{"formula": "O-precovered Ru(0001) (0.25 ML, hcp sites, 2×2)", "case": "surface Ru atom (bonded to H, O and 9 Ru; 1.1 Å below the adsorbate-free surface's top heavy atom; one of 2 alike) beside reacted SiH2(NHtBu)2 (split into C8H20N2Si (on O and Ru) and 2 × H (on Ru)), at a coverage of 0.57/nm²", "xc": "r²SCAN ΔSCF on r²SCAN+rVV10 geometries", "remark": "its lab check passed, but had no case like this; other products may be lower", "binding energy of the Ru 3d5/2 photoemission line (zero at the Fermi level, calibrated using one measured line) [eV]": 279.95, "Ru 3d5/2 CLS relative to the substrate component [eV]": -0.04, "initial-state contribution to the Ru 3d5/2 core-level shift relative to the substrate peak [eV]": 0.06, "ΔBE_final(Ru 3d5/2) vs. substrate peak [eV]": -0.10}